formula	symmetry	case	functional	remark	result
ScPtGa	Pnma	(101) top surface, current along [010], single crystal with fully diffuse surfaces	r2SCAN + a Boltzmann size-effect model	not checked against measurements; its bulk resistivity comes from a calculation that missed its lab check	electrical resistivity at T = 295 K for a square cross-section interconnect line with 5 nm width 51.8 μΩ·cm; electrical resistivity at T = 295 K for a square cross-section interconnect line with 10 nm width 39.2 μΩ·cm; electrical resistivity at T = 295 K for a square cross-section interconnect line with 20 nm width 33.1 μΩ·cm
orthorhombic Co2MoB4	Immm	no grain boundaries, completely diffuse surface scattering, orientation average	RPBE + a Boltzmann size-effect model	not checked against measurements; its bulk resistivity comes from a calculation that missed its lab check	electrical resistivity at T = 295 K for a square cross-section interconnect line with 5 nm width 45.3 μΩ·cm; electrical resistivity at T = 295 K for a square cross-section interconnect line with 10 nm width 28.9 μΩ·cm; electrical resistivity at T = 295 K for a square cross-section interconnect line with 20 nm width 20.6 μΩ·cm; electrical resistivity at T = 295 K for a square cross-section interconnect line with 50 nm width 15.6 μΩ·cm